Computed values

Compound; Space group; System; Functional; Result; experiment
ordered Mg0.2Cd0.8O; R3m, No. 160; -; MACE-MPA-0 (machine-learned potential); lowest zone-center optical phonon frequency (negative if imaginary) 31.45 cm⁻¹; -
Si3N4; Fd-3m, No. 227; on the lattice of Ge3N4; PBEsol; "lowest zone-center optical phonon frequency (negative if imaginary) 238.9 cm⁻¹; mean high-frequency relative permittivity 6.140; directionally averaged long-wavelength refractive index 2.478; birefringence (ne − no) 0.000"; unstrained Si3N4 (amorphous): electronic permittivity = 4.2, refractive index = 2.06 (at 436 nm)
CdZrCSe; P3m1, No. 156; +2% uniaxial strain along [0001]; PBE; lowest zone-center optical phonon frequency (negative if imaginary) 72.07 cm⁻¹; -
SrSi2; P4132; -4.5% biaxial strain in the (111) plane, other dimensions held; PET-OMat-S (machine-learned potential); lowest zone-center optical phonon frequency (negative if imaginary) 85.01 cm⁻¹; -